Task: estimate the a learned potential, on a structure that it relaxed and DFT didn't result for BeW2 (space group I4/mcm, no. 140) (partner: MgO(001), face: (0 0 1)).
Answer: MLIP work of adhesion to MgO(001) (MLIP-relaxed structure, no DFT relaxation) 1.63 J m-2